rhombohedral barium cyanate (BaC2O2N2) (space group No. 167), temp. 300 K by r2SCAN => frequency below which heat is carried in 100 nm grains (50%) 44 cm-1, frequency below which heat is carried in 100 nm grains (90%) 109 cm-1
triclinic SrMgNi(PO4)2 (space group No. 2), temp. 300 K by r²SCAN+U => frequency below which heat is carried in 100 nm grains (50%) 67 cm-1, frequency below which heat is carried in 100 nm grains (90%) 190 cm-1
trigonal MgBe2N2 (space group No. 164), temp. 600 K by r2SCAN => frequency below which heat is carried in 100 nm grains (50%) 290 cm-1, frequency below which heat is carried in 100 nm grains (90%) 562 cm-1
double perovskite Sr2DyRuO6, temp. 300 K by r2SCAN => frequency below which heat is carried in 100 nm grains (50%) 70 cm-1, frequency below which heat is carried in 100 nm grains (90%) 199 cm-1